Computed values

Crystal	System	Method	Remark	Result
(101)-oriented alpha-cristobalite SiO<sub>2</sub> with 4.9 Q3 Si-OH surface sites per nm²	band of the torsion of SH bonded to Mo (mixed with the Mo-S stretch of SH bonded to Mo; one mode per cell) at the reacting site after the step O-MoOCl3* + H2S → O-MoOCl2(SH)* + HCl (earlier: MoOCl4 binds at O-H and loses Cl as HCl), cell area 1.6 nm²	DFT (PBEsol)	such values missed their lab check in r2SCAN+rVV10; the product may have lower forms; less sure, as it couples to atoms that were held	harmonic normal-mode frequency 426 cm^-1
Ru(0001), with a quarter layer of O in hcp hollows (2×2)	band of the symmetric C-H stretch of CH3 bonded to Al (one mode per cell) at the reacting site after the step AlMe3 → AlMe2* + Me*, 1.0 nm² cell	r²SCAN+rVV10	such values missed their lab check in r2SCAN+rVV10; the product may have lower forms	harmonic normal-mode frequency 3001 cm^-1; Morse estimate of the anharmonic vibrational wave number 2873 cm^-1; ν̃_harm with H replaced by ²H 2155 cm^-1
hydroxylated m-HfO<sub>2</sub>(-111) with 2.3 terminal and 2.3 bridging OH groups per nm²	band of the scissor of CH2 bonded to two C (one mode per cell) at the reacting site after the step O-H* + Ru(EtCp)(dmpd) → O-Ru(EtCp)* + Hdmpd (dmpd = 2,4-dimethylpentadienyl), cell area 1.3 nm²	DFT (PBEsol)	such values missed their lab check in r2SCAN+rVV10; the product may have lower forms	harmonic normal-mode frequency 1392 cm^-1